Formula & Symmetry & System & Method & Remark & Result \\
\hline
bare cubic TaN(100), distorted & - & C atom (bonded to H and 2 C; one of 4 alike) of intact adsorbed benzotriazole, coverage 0.65 per nm² & RPBE ΔSCF on r2SCAN+rVV10 geometries & not checked against measurements; the thin slab distorts; the surface is metastable, as it has a lower form; the slab is probably too thin, so it may be 0.4 eV off & core-level C 1s binding-energy shift (relative to C bonded to H and 2 C in gaseous benzotriazole, a mean over 4 such atoms, after adding the adsorbate-free surface's work function) -2.47 eV \\
alpha-cristobalite SiO$_2$ (101) surface carrying 4.9 × 10¹⁴ single silanols/cm² & - & band of the symmetric C-H stretch of CH2 bonded to C and Ru (2 modes per cell) at the reacting site after the step O-H* + Ru(EtCp)(dmpd) → O-Ru(dmpd)* + EtCpH (dmpd = 2,4-dimethylpentadienyl), supercell cross-section 1.6 nm² & r2SCAN+rVV10 & not checked against measurements; the product may have lower forms & infrared intensity (per cell, field normal to the surface) 1.6 km/mol \\
amorphous indium gallium zinc oxide with an atomic ratio of In:Ga:Zn = 1:4:1 & - & random atom, undefected & HSE06 ΔSCF on r2SCAN geometries & not checked against measurements; a learned potential made the glass & core-level O 1s binding-energy shift (relative to its element's mean in the defect-free film, highest of 64 sites) 1.12 eV; scatter (1σ) of the core-level O 1s binding-energy shift (over 64 sites) 0.44 eV; core-level O 1s binding-energy shift (relative to its element's mean in the defect-free film, mean over the 12 sites where it's bonded to 2 Ga and 1 Zn) -0.02 eV; core-level O 1s binding-energy shift (relative to its element's mean in the defect-free film, mean over the 14 sites where it's bonded to 3 Ga) 0.07 eV; core-level O 1s binding-energy shift (relative to its element's mean in the defect-free film, mean over the 3 sites where it's bonded to 3 Ga and 1 Zn) 0.21 eV; core-level O 1s binding-energy shift (relative to its element's mean in the defect-free film, mean over the 15 sites where it's bonded to 1 In and 2 Ga) -0.10 eV \\
F⁻/NH$_4$⁺-driven aqueous cleavage of the Si-O bond in the SiO_xN_y model cluster Si(NH$_2$)$_2$(OH)-OSiH$_3$ & - & microsolvated by 3 additional H2O, c(preassociated etchant) = 1 mol/L, associative path & r2SCAN-D4/SMD//B3LYP-D4 & this method missed its lab check & Gibbs energy of the third intermediate relative to the separated reactants (adduct, 25 °C) -35.9 kJ/mol; Gibbs energy of the fourth transition state relative to the separated reactants (Si-O breaks, 25 °C) 24.1 kJ/mol; Gibbs energy of the product complex relative to the separated reactants (25 °C) -7.7 kJ/mol \\
diamond cubic Si & Fd-3m & (Sn$_\text{Si}$ + N$_\text{i}$) complex, net magnetization 1 μB (q = 0), 0 μB (q = -1), metastable geometry for q = 0 & r2SCAN & such values missed their lab check & emission width at 0 K (hole capture at charge -1) 0.13 eV \\
polar α-In$_2$Se$_3$-type monolayer Ga$_2$Se$_3$ carrying a GaSe-type AlSe monolayer on top & - & 1×1/1×1, polar layer adapted to the lattice by strain, P toward GaSe-type AlSe, stacked on the fourfold-metal face & rev-vdW-DF2 & not checked against measurements & valence band maximum relative to the vacuum above -4.906 eV; conduction band minimum relative to the vacuum above -4.127 eV \\
Ti & P6$_3$/mmc & Ti-site Ni at the energy barrier top for 1/3[-12-10] shear on (10-10) & r2SCAN & this method probably overstates the magnetism & magnetic moment of Ni (on the site nearest the fault plane) 0.23 μB; magnetic moment of Ni (far from the fault) 0.02 μB \\
Cu & Fm-3m & Al-Co pair (Al on Cu's site and Co on Cu's site), 108-site supercell, 2.55 Å apart, on lattice sites 2.53 Å apart, sharing 4 host neighbours & r2SCAN & - & change in the relaxation volume on pairing -0.1 Å³; largest displacement of a host atom 0.02 Å; Bader charge of Al 1.76 e; shortest Al-Cu distance 2.54 Å; displacement of Al off the lattice site 0.01 Å; Bader charge of Co 0.01 e \\